Computed values

PBEsol ΔSCF on r2SCAN+rVV10 geometries gives a surface O atom (bonded to Ga and In, and to Al of the adsorbate; 1.2 Å below the adsorbate-free surface's top heavy atom) beside the adsorbed product of the step O-AlMe2* + H2O → O-AlMe(OH)* + CH4 (earlier: AlMe3 monomer binds at O-H and loses Me as CH4) on InGaZnO4 (amorphous, 6.9 surface OH per nm²) (coverage 0.86 per nm²) (remark: its lab check passed, but had no case like this; one small patch, and a learned potential made the glass; the surface is metastable, as it has a lower form; the product may have lower forms) an EB(O 1s) (adsorbate-free surface E_vac = 0, calibrated to one experimental line) of 535.44 eV and a ΔBE(O 1s) vs. the substrate peak of 0.80 eV.
HSE06 ΔSCF on r2SCAN+rVV10 geometries gives a surface O atom (bonded to Al, and to Si of the adsorbate; accepting an H bond from O; 0.3 Å above the adsorbate-free surface's top heavy atom) beside the adsorbed product of the step O-H* + SiCl4 → O-SiCl3* + HCl on hydroxylated α-Al2O3(0001) termination with 15.3 μ-OH/nm² (coverage 0.73 per nm²) (remark: its lab check passed, but had no case like this; the product may have lower forms) an EB(O 1s) (adsorbate-free surface E_vac = 0, calibrated to one experimental line) of 535.44 eV and a ΔBE(O 1s) vs. the substrate peak of 1.28 eV.
PBEsol ΔSCF on r2SCAN+rVV10 geometries predicts that a surface O atom (bonded to Si, and to Hf of the adsorbate; 0.3 Å below the adsorbate-free surface's top heavy atom) beside the adsorbed product of the step O-HfCl3* + H2S → O-HfCl2(SH)* + HCl (earlier: HfCl4 binds at O-H and loses Cl as HCl) on OH-terminated α-cristobalite SiO2(101) bearing 4.9 single Si–OH groups per square nanometer (coverage 0.61 per nm²) (remark: its lab check passed, but had no case like this; the product may have lower forms) has an EB(O 1s) (adsorbate-free surface E_vac = 0, calibrated to one experimental line) of 537.19 eV and a ΔBE(O 1s) vs. the substrate peak of -0.75 eV.
HSE06 ΔSCF on r2SCAN+rVV10 geometries predicts that an O atom (bonded to C, and to Hf of the surface) of intact adsorbed acetic acid on amorphous HfO2 with 6.7 OH per nm² (coverage 0.84 per nm²) (remark: its lab check passed, but had no case like this; one small patch, and a learned potential made the glass) has an EB(O 1s) (adsorbate-free surface E_vac = 0, calibrated to one experimental line) of 537.34 eV and a ΔBE(O 1s) vs. the substrate peak of 2.99 eV.